Task: estimate the PBEsol result for AlN: AlN with 1 C added, and 1 Al and 2 N removed, in charge state +1, structure 484eae.
Answer: energy from the start -3.89 eV

Q: What does r²SCAN give for Si: the Si(001) surface with 1 C, 1 Ge and 1 H added, structure 75d8ea?
A: The energy from the start is -4.09 eV.